First-principles data

We ran r²SCAN+U on pyroxmangite (manganese metasilicate) and found that its elastic constant (C24) is 7.2 GPa, its elastic constant (C25) is -4.9 GPa, its elastic constant (C26) is 3.8 GPa, its elastic constant (C34) is 18.7 GPa, its elastic constant (C35) is 12.4 GPa and its elastic constant (C36) is 1.2 GPa.

We ran r²SCAN on tetragonal CuMnSrGe₂ (I4̄m2) and found that its elastic constant (C11) is 146 GPa, its elastic constant (C12) is 28.4 GPa, its elastic constant (C13) is 45.3 GPa, its elastic constant (C33) is 120 GPa, its elastic constant (C44) is 58.1 GPa and its elastic constant (C66) is 40.0 GPa.

When monoclinic MgCuSi₂O₆ (C2/c) is calculated with r²SCAN (remark: elastically unstable), the elastic constant (C44) is 86.2 GPa, the elastic constant (C55) is 69.2 GPa, the elastic constant (C66) is -4.6 GPa, the elastic constant (C15) is 53.5 GPa, the elastic constant (C25) is 33.5 GPa and the elastic constant (C35) is 45.4 GPa.

When orthorhombic Mg₂BO₃F (Pnma) is calculated with r²SCAN, the elastic constant (C11) is 288 GPa, the elastic constant (C12) is 66.7 GPa, the elastic constant (C13) is 79.0 GPa, the elastic constant (C22) is 212 GPa, the elastic constant (C23) is 64.6 GPa and the elastic constant (C33) is 278 GPa.

We ran r²SCAN on hexagonal Ga₂Nd (P6/mmm) and found that its elastic constant (C11) is 184 GPa, its elastic constant (C12) is 47.0 GPa, its elastic constant (C13) is 34.2 GPa, its elastic constant (C33) is 120 GPa and its elastic constant (C44) is 60.8 GPa.

We ran r²SCAN+rVV10 on triclinic C₇H₁₁NO₈Sr (P1̄) and found that its elastic constant (C11) is 61.8 GPa, its elastic constant (C12) is 23.5 GPa, its elastic constant (C13) is 35.5 GPa, its elastic constant (C22) is 34.0 GPa, its elastic constant (C23) is 20.5 GPa and its elastic constant (C33) is 81.8 GPa.

We ran r²SCAN+U on triclinic CdV₂P₄O₁₄ (P1̄) and found that its elastic constant (C45) is 21.4 GPa, its elastic constant (C46) is -0.8 GPa and its elastic constant (C56) is 20.9 GPa.

We ran r²SCAN on Sc4Pd2Cu (R-3m) and found that its elastic constant (C11) is 125 GPa, its elastic constant (C12) is 84.7 GPa, its elastic constant (C13) is 70.9 GPa, its elastic constant (C33) is 122 GPa, its elastic constant (C44) is 38.2 GPa and its elastic constant (C14) is 3.0 GPa.

When monoclinic RhSbSe₄ (C2/m) is calculated with r²SCAN+rVV10, the elastic constant (C46) is -6.3 GPa.

We ran r²SCAN+rVV10 on triclinic C₁₀H₆BrN₃S (P1̄) and found that its elastic constant (C24) is -2.1 GPa, its elastic constant (C25) is 0.6 GPa, its elastic constant (C26) is -1.5 GPa, its elastic constant (C34) is -5.9 GPa, its elastic constant (C35) is 1.6 GPa and its elastic constant (C36) is 0.3 GPa.

When monoclinic Au₄AgHf (C2/m) is calculated with r²SCAN, the elastic constant (C46) is -5.6 GPa.

When tetragonal ZnNi₃Mn₂ (P4/mmm) is calculated with r²SCAN, the elastic constant (C11) is 208 GPa, the elastic constant (C12) is 147 GPa, the elastic constant (C13) is 124 GPa, the elastic constant (C33) is 215 GPa, the elastic constant (C44) is 122 GPa and the elastic constant (C66) is 130 GPa.

We ran r²SCAN on HfTi2Ni3PdAs4 (Pm) and found that its elastic constant (C44) is 76.3 GPa, its elastic constant (C55) is 65.1 GPa, its elastic constant (C66) is 76.7 GPa, its elastic constant (C15) is 4.2 GPa, its elastic constant (C25) is 3.8 GPa and its elastic constant (C35) is 4.0 GPa.

We ran r²SCAN on orthorhombic Ni₅Ti (Cmmm) and found that its elastic constant (C11) is 270 GPa, its elastic constant (C12) is 172 GPa, its elastic constant (C13) is 173 GPa, its elastic constant (C22) is 291 GPa, its elastic constant (C23) is 167 GPa and its elastic constant (C33) is 290 GPa.

When triclinic C₉H₉ClN₂O₂ (P1̄) is calculated with r²SCAN+rVV10, the elastic constant (C45) is 0.2 GPa, the elastic constant (C46) is -1.4 GPa and the elastic constant (C56) is -0.4 GPa.

When orthorhombic chromium nitride (Immm) is calculated with r²SCAN, the elastic constant (C44) is 166 GPa, the elastic constant (C55) is 145 GPa and the elastic constant (C66) is 255 GPa.

We ran r²SCAN+rVV10 on monoclinic Rb₂GeS₃ (C2/m) and found that its elastic constant (C46) is -2.2 GPa.

We ran r²SCAN on orthorhombic Cu₃Ni (Pmmm) and found that its elastic constant (C44) is 108 GPa, its elastic constant (C55) is 37.8 GPa and its elastic constant (C66) is 108 GPa.

We ran r²SCAN on hexagonal Sn₂MnZr₆ (P6̄2m) and found that its elastic constant (C11) is 180 GPa, its elastic constant (C12) is 72.9 GPa, its elastic constant (C13) is 82.1 GPa, its elastic constant (C33) is 109 GPa and its elastic constant (C44) is 69.5 GPa.

We ran r²SCAN on Ti4IrIn (C2/m) and found that its elastic constant (C44) is 92.2 GPa, its elastic constant (C55) is 82.2 GPa, its elastic constant (C66) is 113 GPa, its elastic constant (C15) is -37.8 GPa, its elastic constant (C25) is -0.3 GPa and its elastic constant (C35) is 39.8 GPa.

We ran r²SCAN on monoclinic Sn₄Au₂Ir (C2/m) and found that its elastic constant (C44) is 40.2 GPa, its elastic constant (C55) is 47.5 GPa, its elastic constant (C66) is 36.7 GPa, its elastic constant (C15) is -17.1 GPa, its elastic constant (C25) is 7.8 GPa and its elastic constant (C35) is 6.6 GPa.

We ran r²SCAN on rhombohedral Al₇Au₃Ca (R3̄c) and found that its elastic constant (C11) is 150 GPa, its elastic constant (C12) is 76.2 GPa, its elastic constant (C13) is 63.3 GPa, its elastic constant (C33) is 210 GPa, its elastic constant (C44) is 56.6 GPa and its elastic constant (C14) is -5.2 GPa.

We ran r²SCAN on tetragonal Cu₄ScY₃ (P4/mmm) and found that its elastic constant (C11) is 129 GPa, its elastic constant (C12) is 52.2 GPa, its elastic constant (C13) is 53.6 GPa, its elastic constant (C33) is 133 GPa, its elastic constant (C44) is 37.3 GPa and its elastic constant (C66) is 41.8 GPa.

We ran r²SCAN on monoclinic Ir₄AgS₈ (C2/m) and found that its elastic constant (C46) is 14.3 GPa.

We ran r²SCAN on tetragonal Sn₂PdRhBa (P4/nmm) and found that its elastic constant (C11) is 124 GPa, its elastic constant (C12) is 51.9 GPa, its elastic constant (C13) is 67.1 GPa, its elastic constant (C33) is 96.2 GPa, its elastic constant (C44) is 39.3 GPa and its elastic constant (C66) is 31.5 GPa.

We ran r²SCAN+rVV10 on monoclinic C₁₂H₁₄CaN₈ (P2₁/c) and found that its elastic constant (C46) is 0.8 GPa.

When β-Ga2O3 (C2/m) is calculated with r²SCAN, the elastic constant (C44) is 54.5 GPa, the elastic constant (C55) is 74.4 GPa, the elastic constant (C66) is 99.2 GPa, the elastic constant (C15) is -19.2 GPa, the elastic constant (C25) is 13.1 GPa and the elastic constant (C35) is 8.9 GPa.

When orthorhombic Ti₃CaO₇ (Pnma) is calculated with r²SCAN, the elastic constant (C11) is 32.1 GPa, the elastic constant (C12) is 31.9 GPa, the elastic constant (C13) is 8.6 GPa, the elastic constant (C22) is 243 GPa, the elastic constant (C23) is 21.4 GPa and the elastic constant (C33) is 188 GPa.

We ran r²SCAN on Cu7Au (Fm-3m) and found that its elastic constant (C11) is 199 GPa, its elastic constant (C12) is 142 GPa and its elastic constant (C44) is 82.0 GPa.

When La2ZrO5 (Pnma) is calculated with r²SCAN, the elastic constant (C44) is 76.6 GPa, the elastic constant (C55) is 60.2 GPa and the elastic constant (C66) is 58.8 GPa.

We ran r²SCAN on NiCu3Zn4 (P4/mmm) and found that its elastic constant (C11) is 200 GPa, its elastic constant (C12) is 85.7 GPa, its elastic constant (C13) is 137 GPa, its elastic constant (C33) is 149 GPa, its elastic constant (C44) is 97.6 GPa and its elastic constant (C66) is 49.0 GPa.

When triclinic AgMnSe₂O₈ (P1̄) is calculated with r²SCAN, the elastic constant (C44) is 22.7 GPa, the elastic constant (C55) is 24.0 GPa, the elastic constant (C66) is 24.9 GPa, the elastic constant (C14) is 6.8 GPa, the elastic constant (C15) is 4.4 GPa and the elastic constant (C16) is 7.1 GPa.